1. SnPb2SiO8 (space group C2/m): GGA-PBEsol shear modulus (Hill average) 74.98 GPa, Young's modulus (Hill average) 195.7 GPa, Poisson's ratio (Hill average) 0.305, longitudinal speed of sound in a polycrystal 5.774 km/s, transverse speed of sound in a polycrystal 3.057 km/s, elastic Debye temperature 445.8 K
2. La2YLuO6 (space group P2_1/c): MACE-MPA-0+D3(BJ) (machine-learned potential) shear modulus (Hill average) 66.36 GPa, Young's modulus (Hill average) 172.9 GPa, Poisson's ratio (Hill average) 0.303, longitudinal speed of sound in a polycrystal 5.719 km/s, transverse speed of sound in a polycrystal 3.043 km/s, elastic Debye temperature 412.5 K
3. Mg2SnGeO6 (space group R3): PET-OMAD-S (machine-learned potential) shear modulus (Hill average) 87.84 GPa, Young's modulus (Hill average) 222.2 GPa, highest zone-centre vibration of the computed cell 646.7 cm⁻¹, energy of mixing from MgGeO3 and MgSnO3 in the R-3 structure 10.52 meV/atom, Poisson's ratio (Hill average) 0.265, longitudinal speed of sound in a polycrystal 7.202 km/s
4. SrN3Cl (space group P2_1/m): B3LYP+SOC shear modulus (Hill average) 20.12 GPa, Young's modulus (Hill average) 51.49 GPa, highest zone-centre vibration of the computed cell 2154 cm⁻¹, Poisson's ratio (Hill average) 0.279, longitudinal speed of sound in a polycrystal 4.628 km/s, transverse speed of sound in a polycrystal 2.561 km/s
5. zincblende MgSe: r²SCAN shear modulus (Hill average) 18.04 GPa, Young's modulus (Hill average) 48.35 GPa, elastic constant C11 63.97 GPa, elastic constant C12 43.71 GPa, elastic constant C44 26.54 GPa
6. ZrV5Au2 (space group P-4m2): PET-OMat-S (machine-learned potential) shear modulus (Hill average) 48.73 GPa, Young's modulus (Hill average) 132.2 GPa, highest zone-centre vibration of the computed cell 295.2 cm⁻¹, energy of mixing from V3Au and Zr3Au in the Pm-3n structure 71.92 meV/atom, Poisson's ratio (Hill average) 0.357, longitudinal speed of sound in a polycrystal 4.716 km/s
7. GaVO4 (space group Fd-3m): PET-MAD-S 1.6 (machine-learned potential) shear modulus (Hill average) 54.38 GPa, Young's modulus (Hill average) 149.3 GPa, elastic constant C11 303.1 GPa, elastic constant C12 102.8 GPa, elastic constant C13 181.6 GPa, elastic constant C33 224.2 GPa
8. InGa2B2Sb5 (space group R3m): GGA-PBEsol shear modulus (Hill average) 29.65 GPa, Young's modulus (Hill average) 76.28 GPa, elastic constant C11 92.54 GPa, elastic constant C12 41.12 GPa, elastic constant C13 34.97 GPa, elastic constant C33 133.3 GPa
9. CaLu2O4 (space group Fd-3m): GGA-PBEsol shear modulus (Hill average) 50.48 GPa, Young's modulus (Hill average) 133.9 GPa, elastic constant C11 173.3 GPa, elastic constant C12 105.5 GPa, elastic constant C44 65.93 GPa
10. B7PSb6 (space group I-4m2): SevenNet-0 (machine-learned potential) shear modulus (Hill average) 45.66 GPa, Young's modulus (Hill average) 121.3 GPa, elastic constant C11 179.6 GPa, elastic constant C12 66.70 GPa, elastic constant C13 99.85 GPa, elastic constant C33 167.2 GPa
11. Cs5AgO2Te (space group P4/mmm): GGA-PBEsol shear modulus (Hill average) 7.74 GPa, Young's modulus (Hill average) 20.55 GPa, elastic constant C11 33.87 GPa, elastic constant C12 9.04 GPa, elastic constant C13 13.71 GPa, elastic constant C33 39.70 GPa
12. FeMoAl (space group P-3m1): EAM (force field) (remark: not the ground state; doubtful: it relaxed to a cell whose proportions differ from the given one's by over 8%) shear modulus (Hill average) 45.17 GPa, Young's modulus (Hill average) 120.5 GPa, elastic constant C11 192.2 GPa, elastic constant C12 89.45 GPa, elastic constant C13 75.91 GPa, elastic constant C33 223.1 GPa
13. Te2As2S (space group R-3m): PET-MAD-S 1.6+D3(BJ) (machine-learned potential) shear modulus (Hill average) 19.51 GPa, Young's modulus (Hill average) 48.56 GPa, elastic constant C11 82.55 GPa, elastic constant C12 23.76 GPa, elastic constant C13 15.53 GPa, elastic constant C33 35.90 GPa
14. WIr7 (space group Fm-3m): SevenNet-0 (machine-learned potential) shear modulus (Hill average) 95.38 GPa, Young's modulus (Hill average) 260.6 GPa, elastic constant C11 396.8 GPa, elastic constant C12 287.9 GPa, elastic constant C44 138.9 GPa, Poisson's ratio (Hill average) 0.366
15. Ba2AgP (space group R-3m): PET-OMat-S+D3(BJ) (machine-learned potential) shear modulus (Hill average) 12.03 GPa, Young's modulus (Hill average) 30.76 GPa, elastic constant C11 47.14 GPa, elastic constant C12 15.84 GPa, elastic constant C13 17.02 GPa, elastic constant C33 24.78 GPa
16. famatinite-type In3GaAs4 (space group I-42m): r²SCAN shear modulus (Hill average) 32.51 GPa, Young's modulus (Hill average) 82.73 GPa, elastic constant C11 89.56 GPa, elastic constant C12 46.03 GPa, elastic constant C13 46.27 GPa